amorphous SiO2 with 4.1 OH groups per square nanometer, reaction O-Si(OMe)3* + H2O → O-Si(OH)(OMe)2* + MeOH (co-reactant's ligand exchange; following O-H* + Si(OMe)4 → O-Si(OMe)3* + MeOH; the grafted Si is bonded to one O of the surface), 1.45 nm² cell by transition-state theory on ωB97M-V//r²SCAN+rVV10 with a CCSD(T) cluster correction (remark: r2SCAN+rVV10 missed its lab check on barriers; a higher saddle may lie on the way; one patch of a glass that a learned potential made) => log10 of the rate constant of crossing the barrier in s⁻¹ (from the adsorbed state, 300 °C) 1.3, log10 of the rate constant of crossing the barrier in s⁻¹ (from the adsorbed state, 400 °C) 2.6
β-Si3N4(10-10) (NH2: 4.5 nm⁻², NH: 4.5 nm⁻²), etch step (*N)SiF3 + HF(g) + H2O(g) → *NH + H2O(g) + SiF4(g) (HF breaking the last Si-N back bond, with H2O as the proton's relay; once the site has reacted with 2 HF; the site also has a dative bond to *NH2), 1.32 nm² cell by transition-state theory on RPBE//r²SCAN+rVV10 (remark: r2SCAN+rVV10 missed its lab check on barriers) => log10 of the rate constant of crossing the barrier in s⁻¹ (from the adsorbed state, 25 °C) -6.9, log10 of the rate constant of crossing the barrier in s⁻¹ (from the adsorbed state, 250 °C) 1.4, log10 of the rate constant of crossing the barrier in s⁻¹ (from the adsorbed state, 600 °C) 5.7